Calculated properties

Formula	Space group	Method	Remark	Bulk modulus [GPa]
Nb3Pd2	I4/mmm, No. 139	SevenNet-l3i5 (machine-learned potential)	-	188
Hf2RuSi2	P4/mbm, No. 127	MACE-MPA-0 (machine-learned potential)	-	172
ordered MoS1.25Se0.5Te0.25	Pm, No. 6	PET-MAD-S 1.6+D3(BJ) (machine-learned potential)	-	42
Ag2Au5	C2/c, No. 15	EAM (force field)	-	148
AlIn2N6Sc3	P2/m, No. 10	MACE-MPA-0 (machine-learned potential)	-	193
Hf2Ta4SiGe3	Amm2	r2SCAN	-	188
NiPPd	P4/nmm, No. 129	MACE-MPA-0 (machine-learned potential)	doubtful: the cell is unstable against strain in DFT	141
Ag4Cu4Pt	I4/mmm, No. 139	EAM (force field)	-	125
La4IrRh3Au2	Cm	r2SCAN	-	78
Au6BaGe	R-3m, No. 166	MACE-MPA-0 (machine-learned potential)	-	73
Co3Ni5	P2/m	EAM (force field)	-	180
B6Ta2W	R-3m, No. 166	r2SCAN	-	309
SnPt2O6	C2/m	rVV10	-	84
Hf2Se10Ti2V	C2/m, No. 12	rVV10	-	37
MnFe5Co2	Cmm2	MEAM (force field)	-	180
N4Sc4Ti	I4/m, No. 87	PBEsol	-	179
PtScSn	P63mc, No. 186	PBEsol	-	110
Ru3ScTi2	P4/mmm, No. 123	PET-MAD-S 1.6 (machine-learned potential)	-	161
InSb2Sc5Te4	P1, No. 1	SevenNet-l3i5 (machine-learned potential)	-	48
ordered Ga0.5Al0.5P0.25Sb0.75	Pmm2, No. 25	GAM	-	48
C2N2Ti3V	C2/m, No. 12	PET-OMat-S (machine-learned potential)	-	263
ordered Ta1.5Nb0.5CN	P-6m2, No. 187	PET-OMat-S (machine-learned potential)	-	299
CrMo2N4W	P-6m2, No. 187	PBEsol	-	377
Sc3FeRu2Si3	Amm2	PET-OMat-S (machine-learned potential)	-	142